- LaBO3 (Pnma, No. 62): r²SCAN r2SCAN electronic dielectric constant 3.58
- TeBr2 (P1, No. 1): r²SCAN r2SCAN electronic dielectric constant 7.45
- SiBr2Cl2 (P2_1/c, No. 14): r²SCAN r2SCAN electronic dielectric constant 2.74
- InTeS (P21/c): r²SCAN r2SCAN electronic dielectric constant 11.01
- Pb2TeO5 (C2/c, No. 15): r²SCAN r2SCAN electronic dielectric constant 5.37
- P4S10 (P-1): r²SCAN r2SCAN electronic dielectric constant 4.30
- SrZnSnSe4 (Ama2, No. 40): r²SCAN r2SCAN electronic dielectric constant 6.13
- Rb2SnTe5 (I4/mcm, No. 140): r²SCAN r2SCAN electronic dielectric constant 11.83
- anti-K2NiF4-type Ca4Sb2O: r²SCAN r2SCAN electronic dielectric constant 7.73
- wurtzite ZnS (P6_3mc, No. 186): r²SCAN r2SCAN electronic dielectric constant 5.38; vs experiment: ZnS (phase not stated): electronic permittivity = 5.1
- sylvite (KCl): r²SCAN r2SCAN electronic dielectric constant 2.25; vs experiment: electronic permittivity = 2.1 (NaCl type, infrared reflectivity oscillator fit)
- NbVO5 (Pnma): r²SCAN r2SCAN electronic dielectric constant 4.83
- InAl2P3 (Cc): r²SCAN r2SCAN electronic dielectric constant 8.01
- InAsTe3 (R3m, No. 160): r²SCAN r2SCAN electronic dielectric constant 27.45
- ordered Ga0.125Al0.875N (Cm, No. 8): r²SCAN r2SCAN electronic dielectric constant 4.34
- K2NaInSb2 (Cmce, No. 64): r²SCAN r2SCAN electronic dielectric constant 7.75
- BeCdGe2As4 (I-4, No. 82): r²SCAN r2SCAN electronic dielectric constant 12.86
- AgBiSBr2 (Cmcm): r²SCAN r2SCAN electronic dielectric constant 7.72
- ilmenite-type ZnSnO3: r²SCAN r2SCAN electronic dielectric constant 4.25
- AuGaI4 (I-4): r²SCAN r2SCAN electronic dielectric constant 5.15
- InAsSe (Pbam, No. 55): r²SCAN r2SCAN electronic dielectric constant 8.17
- xenotime YPO4: r²SCAN r2SCAN electronic dielectric constant 3.12
- Sr2GaSbO6 (I4/m, No. 87): r²SCAN r2SCAN electronic dielectric constant 3.99
- ordered GaSn0.5Si0.5S3 (Fdd2, No. 43): r²SCAN r2SCAN electronic dielectric constant 5.93
- Ba2InNbO6 (Fm-3m): r²SCAN r2SCAN electronic dielectric constant 4.53
- ZnSnSbP (Cc): r²SCAN r2SCAN electronic dielectric constant 14.03
- ordered ZnSiAs0.5P1.5 (C2, No. 5): r²SCAN r2SCAN electronic dielectric constant 9.84
- LaBi2O4Cl (P21/c): r²SCAN r2SCAN electronic dielectric constant 4.79
- BeCdSn2As4 (I-4, No. 82): r²SCAN r2SCAN electronic dielectric constant 13.16
- CuAlTeSe (I2_12_12_1, No. 24): r²SCAN r2SCAN electronic dielectric constant 7.85
- Li5TaO5 (C2/m, No. 12): r²SCAN r2SCAN electronic dielectric constant 3.39
- Cd3SiO5 (P4/nmm, No. 129): r²SCAN r2SCAN electronic dielectric constant 4.03